DFT results

Al3AsPSb (Cm), (010) facet, 4.1 Å thick film by GGA-PBE (remark: doubtful: it includes the strain energy of another functional's geometry) → specific surface energy 0.6 J/m^2
GeO6Ti2 (C222) by GGA-PBE → maximum zone-centre phonon frequency ω_max of the modelled cell 968.3 1/cm